When a neutral vacant N site (Va_{N}) (site 2 of 3) in trigonal TiZr5N6 in #164 (supercell size: 36 atoms, reference: pure elements) is calculated with r2SCAN-L (remark: doubtful: it includes the strain energy of another functional's geometry), the defect formation enthalpy ΔH_f is 3.11 eV.